Simulation summary

1. monoclinic hafnia, interstitial Cu complexed with substitutional Mg on the Hf site, charge +2, spin 1/2, about C1 symmetry, nucleus: Hf with 7 O at 2.03 to 2.26 Å, 2.12 Å from the atom with the most spin: DD-PBE0 on HSE06 geometries (remark: hardly checked against measurements for such a metal; the isotropic part lacks core polarization) isotropic component of the ¹⁷⁷Hf hyperfine tensor -20.2 MHz, dipolar ¹⁷⁷Hf hyperfine coupling constant T (A∥ = a_iso + 2T) -0.63 MHz
2. SiHCl3* → SiHCl2* + Cl* on Si-terminated CoSi2(111) with 4.0 Cp nm⁻² preadsorbed, cell cross-section 1.49 nm^2: harmonic transition-state theory on rev-vdW-DF2 (remark: this method missed its lab check on clean surfaces' barriers; the layer has a lower arrangement that the search missed; the barrier may be too low, as DFT didn't follow the whole path) log10 of the forward rate constant in s⁻¹ at 200 °C -6.2, log10 of the forward rate constant in s⁻¹ at 300 °C -2.9, log10 of the forward rate constant in s⁻¹ at 400 °C -0.5, log₁₀ of the reaction probability per gas-surface collision at 300 °C, without blocking by the layer -15.4
3. low-density a-InGaZnO4 model with ρ = 5.53 g·cm⁻³, mean spectrum of 64 random O atoms, non-defective, convolved with a 1 eV broadening function, energies calibrated using the peak observed for ZnO: r2SCAN with a full core hole (remark: such values missed their lab check; a learned potential made the glass) E_onset (O K-edge, σ = 0.25 Mb) 531.97 eV, O K-edge XAS intensity-weighted average energy (IWAE, 528–548 eV) 538.56 eV, O K-edge absorption peak energy (single peak) 534.3 eV
4. an O vacancy near the interface of Al2O3 on As-terminated GaAs(001), 5.9 Å into the amorphous Al2O3 from interface 1, the upper As-terminated (001) face of GaAs against Al2O3, total charge +1, reaction: H in the O vacancy → the vacancy + H on a nearby anion: HISS + transition-state theory with a kT/h prefactor (remark: one path at one site in one model; may include a change elsewhere in the stack; the products have a lower arrangement; not checked against measurements) log10 of the reverse-reaction rate per second with zero-point vibrational energy correction, 125 °C 2.8, log10 of the reverse-reaction rate per second with zero-point vibrational energy correction, 400 °C 7.1
5. cyclo[CH(SiH)CHCHCHCH]/Mo5Si3(110) adsorption system (Si-terminated surface): RPBE//rev-vdW-DF2 (remark: the same calculation in rev-vdW-DF2 missed its lab check) energy of formation from SiH4(g), CH4(g) and H2(g) 6.12 eV
6. rutile germania, Ta_i diffusion, path: the lowest for long-range travel along one line, charge +3: r²SCAN (remark: a rival form or path lies close; not checked against measurements) migration energy Em at ΔV/V0 = -1.5% (hydrostatic) 2.822 eV, migration energy Em at ΔV/V0 = +1.5% (hydrostatic) 2.951 eV, Em at -2% biaxial (001) in-plane strain 2.745 eV, Em at +2% biaxial (001) in-plane strain 2.868 eV, activation energy for migration in the most favorable orientation, uniaxially stressed along [100] to -1% strain 2.833 eV, activation energy for migration in the most favorable orientation, uniaxially stressed along [100] to +1% strain 2.846 eV
7. amorphous indium gallium zinc oxide with an atomic ratio of In:Ga:Zn = 10:1:1, O atom (bonded to 4 In at 2.12 to 2.30 Å), melt-quench model no. 6, without defects: r2SCAN with semicore states (remark: such values missed their lab check; a learned potential made the glass) C_Q(¹⁷O) -1.60 MHz
8. amorphous oxide of In and Ga in the atomic ratio 3:1, O atom (bonded to 4 In; to 3 In without the defect; 3.99 Å from the defect) at interstitial H (charge -1; as a hydroxyl; nearest metals In at 2.5 Å, In at 2.6 Å, In at 2.8 Å, In at 3.0 Å and In at 3.3 Å): r²SCAN (remark: not checked against measurements; a learned potential made the glass; it may ionize in a larger cell; metals trap two of the electrons, and in HSE06 such forms are almost never as stable as charge +1; without the cell's charged background, about 0.2 eV higher per unit of positive charge; with the core hole its sign may differ) initial-state O 1s binding energy relative to the average for oxygen in the defect-free film -0.28 eV, O 1s BE shift (initial state only, same atom, defective minus pristine) -0.12 eV